a (010)-oriented Sc6Se5S surface (space group C2/m, #12) (film thickness 11.4 Å) was studied in DFT-LDA, where its E_vac − EF equals 3.37 eV.
Within r2SCAN meta-GGA, neutral titanium on the niobium site (Ti_Nb) (next to 8 Nb) in TiNb3 (space group Fm-3m, #225) (32-atom host supercell) is found to have a mean radial shift ⟨Δr⟩ of the defect's first neighbours (negative if inward) of 0.028 Å and a maximum atomic displacement in the host lattice of 0.053 Å.